DFT results

crystal; space group; functional; remark; ω_max(Γ) [cm-1]
zinc silicon nitride; R3m; LDA; without LO-TO splitting; 1024
Mg₆SSe₅; C2/m; r²SCAN; without LO-TO splitting; 339
Au4In7Sn; P-43m; GGA-PBEsol; without LO-TO splitting; 149
lithium zinc gallium oxide (LiZn₂GaO₄); I-42m; MACE-MPA-0 (machine-learned potential); without LO-TO splitting; 598